At the PBEsol level, chalcopyrite cadmium germanium diarsenide shows a Voigt–Reuss–Hill shear modulus of 28.71 GPa, an E_VRH of 74.41 GPa, an elastic tensor component C11 of 89.05 GPa, an elastic tensor component C12 of 47.60 GPa, an elastic tensor component C13 of 48.52 GPa and an elastic tensor component C33 of 80.13 GPa. As measured, it has a shear modulus of 28 GPa, a Young's modulus of 74 GPa, a C11 of 98 GPa (single crystal), a C12 of 59.6 GPa (chalcopyrite, single crystal, 290 K, ultrasonic wave velocity), a C13 of 59.7 GPa (tetragonal, single crystal, 298 K) and a C33 of 83.4 GPa (tetragonal, single crystal, 298 K). At the SevenNet-l3i5 (machine-learned potential) level, MgZnGeO4 (Imma) shows a mean atomic volume of 10.6 Å³ per atom. According to rev-vdW-DF2, the (100) surface of K3PtO2 (P42/mnm) (6.3 Å film) (remark: doubtful: it includes the strain energy of another functional's geometry) has a surface formation energy of 0.54 J m-2. At the LDA level, a neutral missing nitrogen atom (site 2 of 8) in Ge2SiN4 (Pm) (42-atom supercell) shows a theoretical widest DOS gap near the Fermi level E_F of 0.961 eV and a theoretical energy separation between the highest filled and lowest empty states of 0.436 eV.